{"compound": "C1 Ge2 Si1 (11-20) surface", "space_group": "R3m, #160", "system": "8.8 Å thick layer", "method": "DFT (LDA)", "average distance from each atom to its closest neighbor [Å]": 2.063, "film thickness measured between the outermost atomic centers [Å]": 8.311, "minimum distance between any two atoms [Å]": 1.898}
{"compound": "As1 Sb1 Se1 Te2", "space_group": "R3m, #160", "system": "2D sheet, number of layers: 1", "method": "HSE06@PBE", "ionization energy [eV]": 4.96}